Crystal  Space group  Case  Theory  Atomic volume [Å3/atom]
wurtzite-stannite Ag2ZnSiS4  -  ε_biax = +2% in the (001) plane  PBEsol  20.6
tetragonal InGa2AlAs4 (indium gallium aluminum arsenide)  P-42m  -  PBEsol+D3(BJ)  23.3